First-principles data

Q: What does LAK give for monoclinic Ni3Al4 (space group C2/m, no. 12) (remark: doubtful: it includes the strain energy of another functional's geometry)?
A: The formation energy is -0.28 eV/atom.

Task: estimate the GGA-PBE result for monoclinic NbZr2TiSi4 (space group Pm, no. 6).
Answer: formation energy -0.81 eV/atom

Task: estimate the GGA-PBE result for Cr4Ta4Si7 (space group I4/mmm).
Answer: formation energy -0.43 eV/atom

Q: What does PBE+U give for monoclinic double perovskite Gd2CoMnO6?
A: The formation energy is -2.82 eV/atom.

Task: estimate the GGA-PBE result for Nb2Se5 (space group P2/m).
Answer: formation energy -0.41 eV/atom

Task: estimate the PET-OMat-S+D3(BJ) (machine-learned potential) result for hexagonal SnMoS4 (space group P-6m2, no. 187).
Answer: formation energy -0.53 eV/atom

Task: estimate the GGA-PBEsol result for tetragonal HfWO4 (space group P4/mmm, no. 123).
Answer: formation energy -2.54 eV/atom

Task: estimate the SevenNet-l3i5 (machine-learned potential) result for hexagonal MoReS4 (space group P-6m2, no. 187) (remark: doubtful: it includes the strain energy of another functional's geometry).
Answer: formation energy -0.59 eV/atom

Task: estimate the GGA-PBEsol result for rhombohedral Nb2CO (space group R-3m, no. 166).
Answer: formation energy -1.27 eV/atom

Task: estimate the LAK result for orthorhombic HfNiGeSi (space group Pmn21, no. 31) (remark: doubtful: it includes the strain energy of another functional's geometry).
Answer: formation energy -0.27 eV/atom

Task: estimate the AM05 result for orthorhombic LaZnSn (space group Ima2, no. 46).
Answer: formation energy -0.50 eV/atom

Task: estimate the r2SCAN meta-GGA result for rhombohedral SnGeSSe (space group R3m, no. 160).
Answer: formation energy -0.28 eV/atom